wurtz-stannite Li$_2$CdGeS$_4$ by r2SCAN -> rate of change of the top mode's frequency with pressure 11.4 cm-1/GPa, Grüneisen constant of the highest-frequency vibration 1.15, minimum Grüneisen coefficient of vibrational modes with wavenumbers of at least 50 cm-1 -1.1, bulk modulus 42 GPa
La$_3$MgO in #221 by r2SCAN -> intrinsic resistivity at 300 K 26.0 uOhm cm
HfSe$_2$ in #166, hole transport by HSE06 + spin-orbit coupling -> thermopower at 900 K for a doping level of 1e+18 cm⁻³ 344 μV/K, thermopower at 900 K for a doping level of 1e+19 cm⁻³ 384 μV/K, thermopower at 900 K for a doping level of 1e+20 cm⁻³ 208 μV/K, thermopower at 900 K for a doping level of 1e+21 cm⁻³ 81 μV/K
CaMg$_2$Al$_2$N$_4$ in #8 by r2SCAN -> specific heat c$_v$ at 298 K 0.789 J/(g K)
La3Ge3Cl2 in C2/m, holes by r²SCAN + spin-orbit coupling (remark: The undoped crystal's own electrons and holes change the coefficient by 10 μV/K or more up to 10²¹ per cm³ at 300 K, up to 10²¹ at 600 K and up to 10²¹ at 900 K, and the second set's often at heavier doping and lower temperature too. Those values, of which some even have their sign reversed, hang on the overlap, and on giving electrons and holes the same relaxation time. r2SCAN can close a real gap. HSE06 gives these bands no gap) -> thermopower at room temperature for a doping level of 1e+18 cm⁻³ -10 μV/K, thermopower at room temperature for a doping level of 1e+19 cm⁻³ -10 μV/K, thermopower at room temperature for a doping level of 1e+20 cm⁻³ -10 μV/K, thermopower at room temperature for a doping level of 1e+21 cm⁻³ -16 μV/K
BaCaGeS4 in P21/m, holes by r²SCAN + spin-orbit coupling -> thermopower at 600 K for a doping level of 1e+18 cm⁻³ 659 μV/K, thermopower at 600 K for a doping level of 1e+19 cm⁻³ 461 μV/K, thermopower at 600 K for a doping level of 1e+20 cm⁻³ 266 μV/K, thermopower at 600 K for a doping level of 1e+21 cm⁻³ 85 μV/K
AgCd$_2$AlSe$_4$ in #121, n-type conduction by r²SCAN + spin-orbit coupling -> thermopower at room temperature for a doping level of 1e+18 cm⁻³ -241 μV/K, thermopower at room temperature for a doping level of 1e+19 cm⁻³ -86 μV/K, thermopower at room temperature for a doping level of 1e+20 cm⁻³ -24 μV/K
Li2NiO2 in Immm by r²SCAN+U -> ε(0) 7.9
Ni2Ga2Al in P-3m1 by r2SCAN -> ħΩ_p 5.6 eV, root-mean-square Fermi velocity 0.80 ×10⁶ m/s, Allen–Dynes logarithmically averaged phonon energy 21 meV, Allen–Dynes root-mean-square phonon frequency ω$_2$ 24 meV, electron-phonon coupling constant λ times mean square phonon energy 99 meV², λ-weighted median phonon energy 22 meV
Pt$_4$SeS$_3$ in #115, at a temperature of 600 K by r2SCAN -> frequency below which phonons contribute 50% of κ$_L$ 57 cm-1, frequency below which phonons contribute 90% of κ$_L$ 122 cm-1
RhSbTe in P213, at 600 K by r2SCAN -> median MFP of heat-carrying phonons 36 nm, median group speed of heat-conducting phonon modes 2.4 km s⁻¹, median phonon scattering time for heat-carrying modes 14 ps
Zn2AlCr3S8 in R-3m, at 600 K by r2SCAN -> frequency below which phonons contribute 50% of κ$_L$ 58 cm-1, frequency below which phonons contribute 90% of κ$_L$ 157 cm-1
Mn$_2$CrO$_4$ in #15 by HSE06 -> clamped-ion dielectric permittivity ε(∞) 4.67, refraction index 2.16, birefringence Δn 0.158, normal-incidence reflectivity from ε$_∞$ 0.135, α$_e$ 10.1 Å³ per formula unit
corundum-type Tm$_2$S$_3$, at a temperature of 300 K by r2SCAN -> third- to second-order force ratio F$_3$/F$_2$ in percent at classical thermal displacements 18, four-phonon scattering as a percentage of all scattering of heat-carrying phonons 6, coherences' conductivity κ$_C$ as a percentage of total lattice thermal conductivity 2
In3AlAs4 in P-43m by r²SCAN+rVV10 -> vibrational free energy at 50 K 31 meV per atom, vibrational free energy at 100 K 26 meV per atom, vibrational free energy at 200 K 5 meV per atom, vibrational free energy at 298 K -27 meV per atom, vibrational free energy at 600 K -167 meV per atom, vibrational free energy at 1000 K -411 meV per atom
Ba$_5$Nb$_2$O$_{10}$ in #36 by r2SCAN -> E$_f$ -3.09 eV/atom
K$_2$VAs$_2$ in #72 by r²SCAN+rVV10 -> square root of the a-axis mean-square displacement of K at 298 K 0.157 angstrom, √⟨u_b²⟩ of K at 298 K 0.161 angstrom, rms displacement of K along c at 298 K 0.143 angstrom, square root of the a-axis mean-square displacement of V at 298 K 0.116 angstrom, √⟨u_b²⟩ of V at 298 K 0.115 angstrom, rms displacement of V along c at 298 K 0.095 angstrom
Hf3ZrS8 in R-3m, at 300 K by r²SCAN+rVV10 -> median MFP of heat-carrying phonons 89 nm, median group speed of heat-conducting phonon modes 2.9 km s⁻¹, median phonon scattering time for heat-carrying modes 41 ps
LaRhIr in Imma by r2SCAN -> intrinsic resistivity at 300 K 38.0 uOhm cm
MgSb$_4$Se$_7$ in #12 by r²SCAN + spin-orbit coupling (remark: The undoped crystal's own electrons and holes change the coefficient by 10 μV/K or more up to 10¹⁸ per cm³ at 600 K and up to 10¹⁹ at 900 K, and the second set's often at heavier doping and lower temperature too. Those values, of which some even have their sign reversed, hang on the gap, and on giving electrons and holes the same relaxation time. r2SCAN usually makes a gap too narrow. HSE06 gives these bands a gap of 0.58 eV) -> intrinsic thermopower at room temperature -302 μV/K, intrinsic thermopower at 600 K -187 μV/K, intrinsic thermopower at 900 K -137 μV/K
MnFe3B4 in Pmm2 by PBEsol -> ħω_p (majority spin) 2.4 eV, N(E$_F$) for majority spin 0.16 per eV per atom, e–ph coupling parameter λ$_{maj}$ of majority-spin electrons 0.30, spin-resolved λ$_{tr}$ for the majority channel 0.30, minority-spin plasma energy 2.8 eV, N(E$_F$) for minority spin 0.38 per eV per atom
YBO$_2$Se in #36, n-type conduction by HSE06 + spin-orbit coupling -> (PF/τ)_max (300 K) 11 ×10¹⁰ W/(m K² s), (PF/τ)_max (600 K) 30 ×10¹⁰ W/(m K² s), (PF/τ)_max (900 K) 51 ×10¹⁰ W/(m K² s)
SbB$_3$O$_6$ in #5, n-type conduction by HSE06 + spin-orbit coupling -> thermopower at 900 K for a doping level of 1e+18 cm⁻³ -635 μV/K, thermopower at 900 K for a doping level of 1e+19 cm⁻³ -437 μV/K, thermopower at 900 K for a doping level of 1e+20 cm⁻³ -245 μV/K, thermopower at 900 K for a doping level of 1e+21 cm⁻³ -96 μV/K
CaGe(PO$_4$)$_2$ in #15, at a temperature of 300 K by r2SCAN -> lattice contribution to the thermal conductivity 4.2 W/m·K, isotopically pure κ$_{ph}$ 4.2 W/m·K, κ$_{lat}$ (grain size 100 nm) 3.3 W/m·K, lattice heat diffusivity 1.8 mm²/s, C$_V$ 2.31 MJ/(m³ K), heat-capacity-weighted anharmonic phonon linewidth as a percentage of frequency 2.0